Simulation summary

hexagonal ordered GaSe0.5S0.5 in No. 186 / r²SCAN+D3(BJ) / volume: 23 Å³/atom
tetragonal TiNbCu4Al2 in No. 123, m/n superlattice, m = 1, n = 1 / PBEsol+SOC / magnetic moment: 0.1 μB/atom
monoclinic LaZrCo2SiGe in No. 13, m/n superlattice, m = 2, n = 2 / MACE-MPA-0 (machine-learned potential) / formation energy: -0.7 eV/atom
KNaPo in P4/nmm / sX-LDA / median energy of the optical transitions: 4.254 eV
monoclinic TaMoVCrC2 in No. 6, m/n superlattice, m = 1, n = 1 / RPA@r²SCAN / formation energy: -0.3 eV/atom
monoclinic ordered Si0.5Ge0.5O2 in No. 4, m/n superlattice, m = 2, n = 2 / DFT-HSE06 / electron effective mass: 0.55 m_e
Z phase (NbCrN) / DFT-PBEsol / formation energy: -0.9 eV/atom
WSTe, 2D slab / HSE06@PBE / calculated smallest direct gap: 2.054 eV
orthorhombic RhPt2Ga2 in No. 65 / DFT-PBEsol / density of states within about 0.4 eV of the Fermi level: 0.318 states/eV per atom
monoclinic NbMoAs4 in No. 13, m/n superlattice, m = 2, n = 2 / DFT-PBEsol / formation energy: -0.4 eV/atom
tetragonal ZrRu2Si2 in No. 139 / AM05 / density of states within about 0.4 eV of the Fermi level: 0.451 states/eV per atom
tetragonal ordered LaZr0.5Ti0.5Ge in No. 115 / MACE-MPA-0 (machine-learned potential) / formation energy: -0.7 eV/atom
trigonal ordered HgSe0.25Te0.75 in No. 156 / Stillinger-Weber (force field) / bulk modulus: 44 GPa
NiTe, 2D slab / HSE06+D3(BJ) / calculated band gap: 0.0 eV
MoWGe4 in Cmme, 2 + 2 superlattice / MS2 / density of states within about 0.4 eV of the Fermi level: 0.241 states/eV per atom
tetragonal Nb2CoIrSi2 in No. 115, m/n superlattice, m = 1, n = 1 / DFT-r2SCAN / hole mass (harmonic mean over directions): 0.309 m_e / shear modulus (Hill average): 103.0 GPa / Young's modulus (Hill average): 266.0 GPa / Poisson's ratio (Hill average): 0.291 / longitudinal speed of sound in a polycrystal: 6.391 km/s / transverse speed of sound in a polycrystal: 3.472 km/s
tetragonal FeCo3Al2 in No. 123 / r²SCAN-L / density of states within about 0.4 eV of the Fermi level: 0.345 states/eV per atom / spin polarisation near the Fermi level: 16.22 % / largest spin moment on one atom: 2.833 μB
trigonal Na2TiAlTe4 in No. 164, m/n superlattice, m = 1, n = 1 / MACE-MPA-0 (machine-learned potential) / shear modulus (Hill average): 15.25 GPa / Young's modulus (Hill average): 39.00 GPa / elastic constant C11: 60.76 GPa / elastic constant C12: 22.38 GPa / elastic constant C13: 15.94 GPa / elastic constant C33: 40.91 GPa
VSnO4 in Cmmm, 1 + 1 superlattice / TASK / magnetic moment: 0.2 μB/atom
monoclinic MnCrB2 in No. 13, m/n superlattice, m = 2, n = 2 / DFT-PBEsol / density: 6.673 g/cm³ / mean distance to the nearest neighbour: 1.941 Å / lattice constant a: 4.076 Å / lattice constant b: 4.080 Å / lattice constant c: 7.955 Å / β of the conventional cell: 104.7 °
monoclinic ordered Ag2Si0.5Ge0.5STe2 in No. 8, m/n superlattice, m = 1, n = 1 / optB88-vdW (remark: doubtful: it includes the strain energy of another functional's geometry) / formation energy: -0.1 eV/atom
tetragonal Pd2AlCu in No. 123, m/n superlattice, m = 1, n = 1 / DFT-HSE06 / calculated band gap: 0.0 eV
rhombohedral Cu3Ni3C2 in No. 155, m/n superlattice, m = 1, n = 1 / DFT-r2SCAN / density: 7.926 g/cm³ / mean distance to the nearest neighbour: 1.890 Å / lattice constant a: 4.664 Å / lattice constant c: 13.04 Å / mean distance from Ni to its 2 nearest neighbours: 1.840 Å / mean distance from Cu to its 2 nearest neighbours: 1.973 Å
hexagonal Ir2SnPb in No. 187 / MS2 (remark: doubtful: it includes the strain energy of another functional's geometry) / formation energy: 0.0 eV/atom
tetragonal TlAgS in No. 129 / M06-2X / calculated band gap: 3.7 eV
NiB in Cmcm / DFT-PBEsol / bulk modulus: 284 GPa
orthorhombic BaAgS2 in No. 63 / DFT-r2SCAN / volume: 27 Å³/atom
monoclinic ordered In0.5Ga0.5P0.5As0.25Sb0.25 in No. 5, m/n superlattice, m = 3, n = 3 / DFT-PBEsol / formation energy: -0.2 eV/atom
triclinic ordered Si0.5Ge0.5SeS in No. 1, m/n superlattice, m = 1, n = 1 / HSE06+D3 / calculated band gap: 2.9 eV
SrAgBiS3 in P21/m / vdW-DF3-opt1 (remark: doubtful: it includes the strain energy of another functional's geometry) / formation energy: -1.0 eV/atom
hexagonal SrMg3Ag2 in No. 191 / DFT-HSE06 / density of states within about 0.4 eV of the Fermi level: 0.427 states/eV per atom
orthorhombic Au8CuAgIn2 in No. 51, m/n superlattice, m = 2, n = 2 / DFT-r2SCAN / formation energy: -0.1 eV/atom